Computed values

CCHO adsorbed on Mo(321) was studied in RPBE//rev-vdW-DF2 (remark: the same calculation in rev-vdW-DF2 missed its lab check), where its formation energy taking CH₄(g), H₂O(g) and H₂(g) as reference states equals 1.87 eV.

Within DD-PBE0, interstitial chlorine in amorphous InGaZnO₄ quenched at 270 K/ps (at a site where it rests at charge -1 as a chloride ion, with Cl bonded to Zn at 2.27 Å, Zn at 2.31 Å, Zn at 2.80 Å, Fermi level at the conduction band minimum, against ½Cl2) (remark: a learned potential made the glass; not checked against measurements; one site in one model) is found to have an E_form, charge state -1 of -1.40 eV.

Within optB88-vdW//rev-vdW-DF2, Cp adsorbed on Al/Ni-terminated NiAl(110) precovered with 12.8 Al per nm² (0.94 nm² cell) (remark: the same calculation in rev-vdW-DF2 missed its lab check on clean surfaces) is found to have a formation energy relative to CH₄(g) and H₂(g) of 5.12 eV and a change in adsorption energy relative to the clean surface (positive = weaker binding) of -0.36 eV.

COOH on Al-terminated RuAl(100) was studied in r²SCAN+rVV10//rev-vdW-DF2 (remark: the same calculation in rev-vdW-DF2 missed its lab check), where its formation energy taking H₂O(g), CH₄(g) and H₂(g) as reference states equals 1.13 eV.

Within HISS, N on O's site in amorphous In-Ga-Zn oxide (In:Ga:Zn = 4:1:1) (at an O site originally bonded to In at 2.12 Å, In at 2.15 Å, In at 2.17 Å, In at 2.20 Å, Fermi level at the conduction band minimum, against ½N2 and ½O2) (remark: a learned potential made the glass; not checked against measurements, and a related check on crystals missed; a single hole may be bound too weakly; one site in one model) is found to have an E_form, charge state 0 of 5.38 eV.

SiH2SiH2 adsorbed on Ru/Si-terminated CsCl-type RuSi(110) was studied in optB88-vdW//rev-vdW-DF2 (remark: the same calculation in rev-vdW-DF2 missed its lab check; a bond is so stretched that an adsorbate may be little more than its pieces), where its formation energy relative to SiH₄(g) and H₂(g) equals -1.70 eV.

Within RPBE//rev-vdW-DF2, Ru(CH2C(CH)CH2)(CO)3 adsorbed on Ru(0001) precovered with 12.6 O per nm² (1.59 nm² cell) (remark: the same calculation in rev-vdW-DF2 missed its lab check on clean surfaces) is found to have a formation energy ΔEf with respect to solid ruthenium and gaseous CH₄, H₂O and H₂ of 14.01 eV.

Within r²SCAN, interstitial O in amorphous In-Ga oxide (In:Ga = 1:2) (at a site where it rests at charge 0 as a peroxide ion, with O bonded to Ga at 1.90 Å, Ga at 1.97 Å, and O bonded to In at 2.15 Å, In at 2.26 Å, Fermi level at the conduction band minimum, against ½O2) (remark: a learned potential made the glass; not checked against measurements, and a related check on crystals missed; one site in one model) is found to have an E_form, charge state 0 of 1.00 eV and an E_form, charge state -2 of -1.27 eV.

Within optB88-vdW//rev-vdW-DF2, Co/Si-terminated CoSi(100) with adsorbed COH (remark: the same calculation in rev-vdW-DF2 missed its lab check) is found to have a formation energy taking CH₄(g), H₂O(g) and H₂(g) as reference states of 2.13 eV.

the self-trapped-hole peroxide state (q = +2) in a-In-Ga-Zn-O with In:Ga:Zn = 2:1:1 (on atoms within a few Å of an O site at the top of the valence band, originally bonded to Ga at 1.94 Å, Zn at 1.95 Å, In at 2.06 Å, Fermi level at the conduction band minimum, against the perfect film) was studied in HISS (remark: a learned potential made the glass; not checked against measurements, and a related check on crystals missed; one site in one model), where its E_form, charge state +2 equals 3.64 eV.

Within HISS, O interstitial in amorphous In-Ga-Zn-O (In:Ga:Zn = 1:4:1) (at a site where it rests at charge 0 as a peroxide ion, with O bonded to In at 2.19 Å, In at 2.19 Å, and O bonded to Ga at 1.87 Å, In at 2.27 Å, Fermi level at the conduction band minimum, against ½O2) (remark: a learned potential made the glass; not checked against measurements, and a related check on crystals missed; one site in one model; includes a lasting rearrangement of the glass) is found to have an E_form, charge state -2 of -3.27 eV.

Within RPBE//rev-vdW-DF2, Pt(MeCp)(CH3)2 adsorbed on Pt(111) (remark: the same calculation in rev-vdW-DF2 missed its lab check) is found to have a formation energy with Pt(s), CH₄(g) and H₂(g) as reference states of 9.07 eV.

Within r²SCAN+rVV10//rev-vdW-DF2, CH₂CHCH adsorbed on Si-terminated PtSi(011) (axes b < a < c) (remark: the same calculation in rev-vdW-DF2 missed its lab check) is found to have a formation energy relative to CH₄(g) and H₂(g) of 2.07 eV.

interstitial O₂ in amorphous In-Zn-O (In:Zn = 5:1) (at a site beside a void where it rests at charge 0 as a triplet O2 molecule, with O bonded to no metal, and O bonded to no metal, Fermi level at the conduction band minimum, against O2 gas) was studied in HSE (remark: a learned potential made the glass; not checked against measurements, and a related check on crystals missed; without dispersion; one site in one model), where its E_form, charge state 0 equals 1.53 eV, its E_form, charge state -1 equals 1.42 eV and its E_form, charge state -2 equals 1.42 eV.

Within HSE06 (relaxed in HSE06), interstitial O in amorphous In-Ga-Zn oxide (In:Ga:Zn = 1:1:4) (at a site where it rests at charge 0 as a peroxide ion, with O bonded to Zn at 2.09 Å, Zn at 2.48 Å, In at 2.58 Å, and O bonded to Zn at 2.07 Å, In at 2.20 Å, In at 2.23 Å, Fermi level at the conduction band minimum, against ½O2) (remark: a learned potential made the glass; not checked against measurements, and a related check on crystals missed; one site in one model) is found to have an E_form, charge state 0 of 1.20 eV, an E_form, charge state -1 of 0.30 eV and an E_form, charge state -2 of -0.80 eV.

SiHN(C(CH₃)(NCH₃))(CH₃) adsorbed on the Ni(111) surface was studied in r²SCAN+rVV10//rev-vdW-DF2 (remark: the same calculation in rev-vdW-DF2 missed its lab check), where its ΔE_form (ref. CH₄(g), NH₃(g), SiH₄(g), H₂(g)) equals 2.38 eV.